Simulation summary

According to r2SCAN, ZrN (space group Fm-3m, No. 225) (in shear on (001) along [100], other stresses relaxed) has a true stress in shear at 21% strain of 27.0 GPa, a true stress in shear at 24.5% strain of 29.9 GPa, a true stress in shear at 28% strain of 31.5 GPa, a true stress in shear at 30.4% strain of 31.9 GPa, a true stress in shear at 31.5% strain of 31.8 GPa and a true stress in shear at 33.2% strain of 31.2 GPa.
According to RPBE, CaO (space group Fm-3m, No. 225) (in shear on (001) along [110], other stresses relaxed) has a true stress in shear at 21% strain of 11.6 GPa, a true stress in shear at 24.5% strain of 12.1 GPa, a true stress in shear at 28% strain of 12.0 GPa and a true stress in shear at 31.5% strain of 11.4 GPa.
According to RPBE, NbAl3 (space group I4/mmm, No. 139) (D022 structure, in shear on (010) along [100], other stresses relaxed) has a true stress in shear at 21% strain of 21.2 GPa, a true stress in shear at 24.5% strain of 22.5 GPa, a true stress in shear at 25.8% strain of 22.5 GPa, a true stress in shear at 28% strain of 22.3 GPa and a true stress in shear at 31.5% strain of 20.7 GPa.
According to r2SCAN, Ag3Sn (space group Pmmn, No. 59) (D0a structure, axes b < c < a, in shear on (001) along [010], other stresses relaxed) has a true stress in shear at 13.1% strain of 2.41 GPa and a true stress in shear at 14% strain of 2.24 GPa.